{"formula": "H1 Li1", "sg": "Fm-3m", "case": "point defect Mg_Li, at the defect's most favorable μ limit", "xc": "r2SCAN with HSE06 band edges", "remark": "further charges may be stable", "formation energy for E_F in the middle of the band gap [eV]": -0.26}
{"formula": "Pd1 Pt1 Si2 Y1", "sg": "P4/nmm", "case": "(1 0 0) surface, Pd1 Pt1 Si2 Y1-terminated, with Pd1 Pt1 Si2 Y1 beneath", "xc": "r²SCAN", "outward shift δz of outer Y atoms with respect to mid-slab [angstrom]": -0.18, "outward shift δz of outer Pd atoms with respect to mid-slab [angstrom]": -0.26, "outward shift δz of outer Pt atoms with respect to mid-slab [angstrom]": 0.05}